First-principles data

| crystal | symmetry | case | functional | result | measured |
|---|---|---|---|---|---|
| ordered Ga0.75Al0.25P0.5Sb0.5 | P3m1, trigonal | - | mBEEF | density of states N(E) averaged over approximately E_F ± 0.4 eV 0.040 states/eV per atom | - |
| hexagonal BaTiO3 | - | Sc substituting for Ba (site 1 of 2), substitution level 1/6 | HSE06 | calculated width of the largest electronic gap close to E_F 3.091 eV; calculated HOMO-LUMO gap 0.000 eV | undoped BaTiO3 (tetragonal, P4mm): band gap = 3.3 eV |